At the DFT (r2SCAN) level, a (30$\bar{1}$) slab of monoclinic Be$_2$Ge$_2$AsP$_3$ in C2, no. 5 shows a surface energy of 1.11 J/m².
At the DFT (r2SCAN) level, the (100) surface of Ti2C in Fd-3m shows a surface energy of 2.06 J/m².
According to DFT (r2SCAN), a (301) slab of orthorhombic BiMg$_2$VO$_6$ in Pnma, no. 62 has a surface energy of 0.79 J/m².
According to DFT (r2SCAN), the (011) surface of NbPt in Pmma has a surface energy of 2.29 J/m².